pristine (101̄0)-oriented slab of wurtzite-phase ZnO, surface O atom (bonded to 3 Zn, and to Sn of the adsorbate; 0.2 Å above the adsorbate-free surface's top heavy atom) beside the adsorbed product of the step Sn(NMe2)4 → Sn(NMe2)3* + NMe2*, adsorbate coverage of 0.75 per nm² by HSE06 ΔSCF on r²SCAN+rVV10 geometries (remark: its lab check passed, but had no case like this; the product may have lower forms) => O 1s binding energy (referenced to the vacuum level of the adsorbate-free surface, calibrated to one measured line) 535.66 eV, ΔEB(O 1s) relative to the substrate line 0.29 eV
cyclo[CH2CHCHCHCHCH] adsorbed on Ru(0001) precovered with 3.9 CO per nm², 1.02 nm² cell by rev-vdW-DF2 => total net Bader charge summed over the adsorbate atoms -0.23 e, adsorption-induced work function shift Δφ -0.64 eV, maximum harmonic vibrational wavenumber of the adsorbate 3050 1/cm
bare, unpassivated (001) surface of the monoclinic polymorph of HfO₂, O atom (bonded to C, and to 2 Hf of the surface) of intact adsorbed CoCp(CO)2, adsorbate coverage of 0.95 per nm² by r²SCAN on r²SCAN+rVV10 geometries (remark: the surface is metastable, as it has a lower form; a bond of the surface opens; less sure, as electrons probably drifted into a level that the hole pulls down) => final-state partial charge on O from Bader analysis, including the charge of the core hole -0.77 e, Bader electron gain ΔN of the adsorbate in response to core ionization (overestimates the transferred charge) 0.34
SiFCH₃* scission to SiCH₃* + F* on Si-terminated ZrSi₂ (021) (axis convention c < a < b) by rev-vdW-DF2 (remark: the barrier may be too low, as DFT didn't follow the whole path) => TS Si···F distance (bond cleavage) 2.20 Å, magnitude of the TS imaginary frequency with the slab atoms held fixed 125 1/cm, total net Bader charge of the adsorbed species in the TS geometry -0.52 e, ZPE correction to the forward barrier -0.03 eV
bare (111)-oriented palladium surface, O atom (bonded to 3 Pd of the surface) of adsorbed atomic O, adsorbate coverage of 0.95 per nm² by RPBE ΔSCF on r²SCAN+rVV10 geometries => BE(O 1s) relative to the Fermi edge with single-line experimental calibration 529.59 eV
freestanding (111) film of cubic-phase CeO₂ (fluorite, space group Fm-3m) with a thickness of 5 cation layers, O-to-N exchange at 3:2, 1× per face per 51 Å² cell by one-shot HSE06 on r²SCAN+rVV10 orbitals and geometries (remark: not checked against measurements; one-shot gaps come out too wide in this compound; the k-mesh can miss a band edge) => electron affinity (EA) based on the bulk conduction band edge, averaged over the top and bottom surfaces 1.81 eV
amorphous gallium-zinc oxide (5:1 Ga:Zn), Ga atom (bonded to 4 O; 3.91 Å from the defect) (the higher in coupling of 2 such) at interstitial H (charge -1; as H on metal; nearest metals Ga at 1.6 Å, Ga at 1.7 Å, Ga at 2.8 Å, Ga at 3.0 Å and Ga at 3.1 Å) by DFT (r2SCAN) (remark: such values missed their lab check; a learned potential made the glass; usually not the lowest form at this charge) => ⁷¹Ga NMR quadrupolar coupling parameter C_Q 23.6 MHz, EFG tensor asymmetry 0.48
fluorine substituting for oxygen in amorphous indium zinc oxide with In:Zn = 1:2, O site, d(O–Zn) = 1.92, 1.99, 2.06 Å and d(O–In) = 2.28 Å in the defect-free cell by HSE06 (relaxed in HSE06) (remark: a learned potential made the glass; not checked against measurements; one site in one model; includes a lasting rearrangement of the glass) => Fermi level, counted upwards from the conduction band minimum, at which the ion takes two electrons and parts into a neutral O vacancy and a distant ion (charge +1) 0.87 eV
transition state of the gas-phase protolysis MoH2(EtCp)2 + HI → MoH(EtCp)2I + H2, singlet-state reaction by ωB97X-D3(BJ) => unsigned imaginary frequency νi 622 1/cm, length of the additional Mo-H bond between the two reactants 2.44 Å, MBO(Mo–H) for the additional bond between reactants 1 and 2 0.16, total Hirshfeld charge of the reactant 1 fragment 0.58 e
AlN, complex formed by a vacant aluminum site and sulfur replacing nitrogen, total magnetization (μB): 3 for q = +1, 2 for q = 0 by DFT (r2SCAN) (remark: the spin is unsure; such barriers missed their lab check, and real ones can be far lower) => hole capture barrier from Marcus theory (initial charge state 0) 0.09 eV
Si, complex formed by carbon in an interstitial position and platinum on a lattice site, total spin moment of 0 μB in the 0 charge state and 1 μB in the -1 charge state, with a metastable structure in the 0 charge state by HISS (remark: the same atoms are lower as another defect; this method missed its lab check) => E(0/-) - E_VBM 0.49 eV, E_CBM - E(0/-) 0.93 eV
CH₃ adsorbate on a CoSi(100) slab with Co/Si termination and 1.9 preadsorbed C5H5 per nm², 1.56 nm² surface supercell by r²SCAN+rVV10//rev-vdW-DF2 (remark: the same calculation in rev-vdW-DF2 missed its lab check on clean surfaces; the slab's lower magnetic state isn't used) => ΔE_ads (negative for stable adsorption) -2.21 eV